Computed values

With HSE06, we obtain for the W interstitial (W(i)) in cubic GaAs (charge +3, spin 3/2, about Td symmetry, nucleus: As with 4 Ga at 2.45 to 2.47 Å, 6.33 Å from the atom with the most spin, mean of 24 alike) (remark: the isotropic part lacks core polarization; in a test radical the isotropic part was over 25% off the all-electron value) a smallest-magnitude principal value of the ⁷⁵As hyperfine tensor of 0.08 MHz, an intermediate-magnitude principal value of the ⁷⁵As hyperfine tensor of 0.12 MHz and a largest-magnitude principal value of the ⁷⁵As hyperfine tensor of 1.02 MHz.